[DFT-r2SCAN] Be2SSe in I-42d, at 15 GPa: min. optical phonon freq. at Γ (imag. as negative) = 164.6 cm-1, lattice thermal conductivity at 300 K, averaged over x, y and z = 90.63 W m⁻¹ K⁻¹, lattice contribution to the thermal conductivity normal to the c axis at 300 K = 90.46 W m⁻¹ K⁻¹, c-axis phonon thermal conductivity κ_ph at T = 300 K = 90.97 W m⁻¹ K⁻¹, average lattice thermal conductivity of the isotopically pure crystal at 300 K = 122.3 W m⁻¹ K⁻¹